Calculated properties

Task: estimate the PET-OMAD-S (machine-learned potential) result for Mo1 Nb1 Sc1 V1 (#6) (remark: without LO-TO splitting).
Answer: highest zone-center phonon frequency 267 cm⁻¹

Task: estimate the PBE result for Mo1 Re1 S2 Se2 (#187) (remark: doubtful: it includes the strain energy of another functional's geometry).
Answer: formation energy -0.5 eV per atom

Task: estimate the PBEsol result for Bi1 Cl6 K2 Tl1 (#225).
Answer: lowest optical phonon at the zone centre (negative if imaginary) -63.09 cm⁻¹

Q: What does PBE give for ordered MgS0.5Se0.5 (#115)?
A: The volume is 25 Å³ per atom.

Q: What does PBEsol give for MnTe (manganese telluride) (#119) (under 3 GPa)?
A: The net magnetic moment is 0.0 μB per atom.

Task: estimate the PBE result for Al2 N3 Y1 (#164).
Answer: bulk modulus 201 GPa

Task: estimate the revPBE result for Te8 W1 Zr1 (#89) (at the lattice parameters of TiWTe8).
Answer: density of states within about 0.2 eV of the Fermi level 0.281 states/eV per atom

Q: What does PBE give for Al2 In1 P3 (#156)?
A: The hole mass (harmonic mean over directions) is 0.308 m_e.

Q: What does PW91 give for Ni3Si (trinickel silicide) (#221) (remark: doubtful)?
A: The density of states within about 0.2 eV of the Fermi level is 0.476 states/eV per atom.

Q: What does PET-OMat-S (machine-learned potential) give for Ir3Ni5Ge2Si6 (Pm) (-2% biaxial strain in the (001) plane)?
A: The volume is 13 Å³ per atom.

Task: estimate the PBEsol result for Li2MnF6 (lithium hexafluoromanganate(IV)) (#164) (-1% isotropic strain within the (0001) plane).
Answer: strain normal to the (0001) plane 0.649 %

Q: What does PBE give for Al3 B1 N4 (#215)?
A: The lattice constant a is 4.222 Å, the density is 3.261 g/cm³ and the mean distance to the nearest neighbour is 1.747 Å.